DFT results

cubic AlAs, V_Al defect, overall spin moment 1 μB when the defect charge is -2, 0 μB when it is -3 by HSE06 -> triple acceptor level (2−/3−) above Ev 1.36 eV, triple acceptor level (2−/3−) below Ec 0.72 eV